Simulation summary

crystal; symmetry; system; method; result
triclinic Ag2W2O7 (silver ditungstate); P-1; interstitial O (O_i); HSE; "(−1/−2) charge transition level above the VBM 1.65 eV; (−1/−2) charge transition level below the CBM 1.21 eV"
tetragonal AgCuAl2S4; I-42m; F substitutional on S (F_S); HSE; "(+1/−1) charge transition level above the VBM 1.50 eV; (+1/−1) charge transition level below the CBM 1.07 eV"